DFT results

* an isolated pair of neutral Na and Lu atoms, lowest electronic state found, positive if the Lu end is positive: scalar-relativistic r²SCAN dipole moment (1.2 Å apart) -0.30 D, dipole moment (1.3 Å apart) -0.45 D, dipole moment (1.4 Å apart) 0.46 D, dipole moment (1.5 Å apart) 0.28 D, dipole moment (1.6 Å apart) -0.14 D, dipole moment (1.8 Å apart) -0.76 D
* bare TiN(100), reaction SiMe3(NEt2) → C7H18NSi* + H* (by C-H scission, on the surface's metal atoms; SiMe3(NEt2) = (diethylamino)trimethylsilane), 1.16 nm² cell: rev-vdW-DF2//r²SCAN+rVV10 (remark: r2SCAN+rVV10 missed its lab check on barriers) activation barrier (from the adsorbed state) 1.81 eV, transition-state energy (relative to the separated reactants) 1.02 eV
* the reaction Si3H8* + Br* → SiH3SiH2SiH2* + HBr* on Si-terminated NbSi2(10-12): r²SCAN+rVV10//rev-vdW-DF2 (remark: not checked against measurements) reaction energy (each species adsorbed separately) 1.05 eV
* e + MnF → Mn+ + F- + e (ion-pair production, gas phase): B2GP-PLYP-D3(BJ)//ωB97X-D3(BJ) (remark: not checked against measurements) thermochemical threshold energy at 0 K 8.51 eV
* gas-phase dissociative ionization e⁻ + CH2SiMe3 → CH3Si(CH2)CH3 + CH3⁺ + 2 e⁻, parent molecule: trimethylsilylmethyl radical: PBE0-D3(BJ)//ωB97X-D3(BJ) (remark: not checked against measurements) thermochemical threshold energy at 0 K 12.35 eV
* chd adsorbed on Ru/Si-terminated CsCl-type RuSi(110), chd: 1,3-cyclohexadiene: detailed balance with unit sticking on rev-vdW-DF2 (remark: this method missed its lab check on binding energies) log10 of the desorption rate constant in s⁻¹ (200 °C) 2.6, log10 of the desorption rate constant in s⁻¹ (300 °C) 5.3, log10 of the desorption rate constant in s⁻¹ (400 °C) 7.1
* an antiparallel bilayer of WSi2N4 in AbBcBbA BaAcAaB stacking, sites lettered from the bottom, anions in capitals: DFT-LDA (remark: not checked against measurements) valence band maximum relative to the vacuum above -5.292 eV, conduction band minimum relative to the vacuum above -3.279 eV
* gaseous Zr(OH), name: hydroxozirconium: ωB97X-D3(BJ) harmonic wavenumber (mode 1 of 4 in ascending order) 265 cm-1, harmonic wavenumber (mode 2 of 4 in ascending order) 284 cm-1, harmonic wavenumber (mode 3 of 4 in ascending order) 755 cm-1, harmonic wavenumber (mode 4 of 4 in ascending order) 3995 cm-1